compound & case & theory & remark & ground-state partial charge on Pd from Bader analysis [e] & net Bader charge of the core-ionized palladium atom, core-hole charge included [e] \\
\hline
pristine Pd(111) & surface Pd atom (bonded to H and 9 Pd, and to B of the adsorbate; 0.1 Å above the adsorbate-free surface's top heavy atom; one of 2 alike) beside reacted B2H6 (split into B2H5 (on Pd) and H (on Pd)), coverage 0.95 per nm² & r2SCAN on r2SCAN+rVV10 geometries & other products may be lower & 0.02 & 0.19 \\